* SnCl2 (stannous chloride) (Cm): r²SCAN+rVV10 theoretical density 4.00 g cm⁻³, energy above the convex hull of competing phases 13 meV per atom, crystal binding energy relative to isolated atoms 3.24 eV per atom [experiment: SnCl2 (Pnma): density 3.952 g/cm³ (298 K, solidified from melt, specific gravity 25/4 C), cohesive energy 870.6 kJ/mol (atomisation enthalpy at 298 K)]
* ZrVF6 (P-31m): r²SCAN+U theoretical density 3.43 g cm⁻³